CoAl6 (C2/m), (001) surface, 19.0 Å film by optB88-vdW => density of states within about 0.2 eV of the Fermi level 0.483 states/eV per atom
trigonal I₂La₂P (P3̄m1) by PBE+D3 => density of states within about 0.2 eV of the Fermi level 0.357 states/eV per atom
trigonal PtSeTe(112̄0) surface (P3m1), 5.9 Å thin film by r²SCAN => density of states within about 0.2 eV of the Fermi level 0.301 states/eV per atom
trigonal CNNb₂(101̄0) surface (P3̄m1), 5.2 Å thin film by PBE => density of states within about 0.2 eV of the Fermi level 0.432 states/eV per atom
trigonal NNbTa(112̄0) surface (P3m1), 7.7 Å thin film by PBEsol => density of states within about 0.2 eV of the Fermi level 0.619 states/eV per atom
tetragonal ordered Hf₀.₅Ti₀.₅N(110) surface (P4/mmm), 6.6 Å thin film by PBE => density of states within about 0.2 eV of the Fermi level 0.404 states/eV per atom
TaZrCu (I4mm), (100) surface, 8.6 Å film by PBE => density of states within about 0.2 eV of the Fermi level 1.008 states/eV per atom
SeTi, slab model of the (100) surface, ≈10 Å thick, Se → S substitution at the outermost Se sites by MS2 => density of states within about 0.2 eV of the Fermi level 0.771 states/eV per atom
monoclinic Hf₂Se₃Te₃Ti (Cm) by PBE+D3(BJ) => density of states within about 0.2 eV of the Fermi level 0.282 states/eV per atom
trigonal ordered Ta₀.₅Nb₀.₅C(101̄0) surface (P3̄m1), 13.5 Å thin film by PBE (remark: doubtful) => density of states within about 0.2 eV of the Fermi level 0.448 states/eV per atom
CrB-type BNb(001) surface (Cmcm), 4.7 Å thin film by PBEsol => density of states within about 0.2 eV of the Fermi level 0.380 states/eV per atom
orthorhombic BrPPbZr (Pmn2₁), two-dimensional crystal, layer number N = 1 by PBE+D3(BJ) => density of states within about 0.2 eV of the Fermi level 0.422 states/eV per atom
Ni2GeSi (P21/m), (010) surface, 5.1 Å film by LDA => density of states within about 0.2 eV of the Fermi level 0.464 states/eV per atom
rhombohedral ReSTe (R3m), two-dimensional crystal, 2 ML by LDA => density of states within about 0.2 eV of the Fermi level 0.823 states/eV per atom
tetragonal AsGa₂InSb₂(100) surface (I4̄m2), 11.0 Å thin film by PBE+D3(BJ) => density of states within about 0.2 eV of the Fermi level 0.388 states/eV per atom
rock-salt ScP (Fm-3m), (001) surface, 13.3 Å film by r²SCAN => density of states within about 0.2 eV of the Fermi level 0.086 states/eV per atom